First-principles data

Task: estimate the r2SCAN+U result for Li₂Fe₃RuO₈ (P4₃32).
Answer: volume 10.7 Å³ per atom

Task: estimate the DFT (r2SCAN) result for NbW₂O₃ (P4/mmm).
Answer: volume 11.9 Å³ per atom

Q: What does DFT (r2SCAN) give for LuNi4Pb (F-43m)?
A: The magnetic moment is 0.00 μB per atom.

Q: What does an optimally tuned hybrid (PBE-based) give for BaTaO2N (Pmc21)?
A: The tuned share of exact exchange at short range is 17.1 % and the spread of the Wannier function that it's tuned on is 2.21 Å².

Task: estimate the r2SCAN+U result for Mn₂FeF₇ (C2/m).
Answer: magnetic moment 0.50 μB per atom

Q: What does DFT (r2SCAN) give for SrMo₂O₇ (Cmme)?
A: The shear modulus is 15 GPa and the Young's modulus is 37 GPa.

Q: What does r2SCAN+rVV10 give for Tl₃ZnBr₅ (Pnma)?
A: The magnetic moment is 0.00 μB per atom.

Q: What does DFT (PBE) give for VCoB (Pnma)?
A: The formation energy is -0.55 eV per atom.

Task: estimate the r2SCAN+U+rVV10 result for Mg5Ni2O6(OH)2 (I4/mmm).
Answer: largest atomic moment 1.64 μB, magnetisation 0.00 T and lead of parallel spins over the best other order -130 meV per magnetic atom

Task: estimate the DFT (PBE) result for ZrCo₂Be (R3̄m) (ISPIN = 1).
Answer: formation energy -0.17 eV per atom

Task: estimate the DFT (r2SCAN) result for Cr₃ZnC (R3̄m).
Answer: largest atomic moment 2.23 μB, magnetisation 0.00 T, size of the spin polarisation at Fermi level 0.0 % and lead of parallel spins over the best other order -118.1 meV per magnetic atom

Q: What does DFT (r2SCAN) give for FeBe₃ (I4/mmm)?
A: The density is 4.05 g/cm³, the energy above competing phases is 24 meV/atom, the cohesive energy is 4.17 eV/atom and the states at Fermi level is 0.17 per eV per atom.

Q: What does DFT (PBE) give for Li₁₁Sn₃ (Immm)?
A: The density is 2.90 g/cm³, the cohesive energy is 2.20 eV/atom and the states at Fermi level is 0.16 per eV per atom.

Q: What does DFT (r2SCAN) give for Cs₃Rb₄PdP₂ (Cmcm)?
A: The density is 2.29 g/cm³, the cohesive energy is 1.88 eV/atom and the states at Fermi level is 0.497 per eV per atom.

Task: estimate the r2SCAN+U+rVV10 result for KLaCo₂O₅ (P4/mmm).
Answer: magnetic moment 0.00 μB per atom

Task: estimate the r2SCAN+rVV10 result for Ni₂Te (P3̄m1).
Answer: density 7.99 g/cm³, cohesive energy 4.23 eV/atom and states at Fermi level 0.604 per eV per atom

Task: estimate the r2SCAN+U+rVV10 result for MoReCl₇ (P2₁/c).
Answer: volume 24.4 Å³ per atom

Task: estimate the DFT (PBE) result for KCu4AsS4 (P21).
Answer: formation energy -0.38 eV per atom

Task: estimate the hybrid DFT (HSE06) result for LaMg₃N₃ (P6₃/m).
Answer: calculated least direct gap 2.08 eV

Task: estimate the r2SCAN+rVV10 with independent particles and HSE06's gap, at 589 nm result for orthorhombic CsPbBr₃ (Pnma) (gap: HSE06, wavelength: 589, thickness: 500).
Answer: refractive index at 589 nm, if that lies below the direct gap 2.05 and birefringence at 589 nm, if that lies below the direct gap 0.077

Task: estimate the DFT (r2SCAN) result for Li₂FeOSe (I4/mmm).
Answer: calculated least direct gap 1.39 eV

Q: What does hybrid DFT (HSE06) give for Cs₂BaF₄ (Pbca)?
A: The volume is 27.3 Å³ per atom.

Q: What does r2SCAN+U give for FeNbF₆ (P1̄)?
A: The formation energy is -2.99 eV per atom.

Q: What does r2SCAN+rVV10 give for CsLiSnSe2 (Pnma)?
A: The density is 4.41 g/cm³, the energy above competing phases is 75 meV/atom and the cohesive energy is 3.30 eV/atom.